First-principles data

Task: estimate the r2SCAN result for tetragonal TiGaN2 [P4/mmm] (remark: doubtful: the cell and its end members may not have kept one structure).
Answer: energy of mixing ΔE_mix (reference states: GaN and TiN, both in space group Fm-3m) 156.5 meV/atom